When YHfZrO5Cl in P21/c, #14 is calculated with HSE06, the computed Eg (direct) is 5.55 eV. When Na2MgAl10O16F2 in P3m1, #156 is calculated with HSE06, the computed Eg (direct) is 5.87 eV. We ran HSE06 on cadmium telluromolybdate in P-421m, #113 and found that its computed Eg (direct) is 4.48 eV and its computed Eg^SOC is 4.36 eV. Experimentally, it has a band gap of 3.59 eV (tetragonal). When NaLaSiO4 in Pnma, #62 is calculated with HSE06, the computed Eg (direct) is 5.78 eV, the D_calc is 4.12 g/cc and the energy relative to the most stable decomposition products is -8 meV per atom. When Mg8WO4(SO4)7 in Cm is calculated with r2SCAN0, the computed Eg (direct) is 3.19 eV, the D_calc is 3.42 g/cc and the energy relative to the most stable decomposition products is 187 meV per atom. We ran HSE06 on Lu2HfS5 in C2/m, #12 and found that its computed Eg (direct) is 2.75 eV and its computed Eg^SOC is 2.57 eV. When Ca3PbS4 in I4132, #214 is calculated with HSE06, the computed Eg (direct) is 3.62 eV and the computed Eg^SOC is 3.31 eV. When TlYTeSe in P63mc, #186 is calculated with HSE06, the computed Eg (direct) is 2.54 eV and the computed Eg^SOC is 1.19 eV.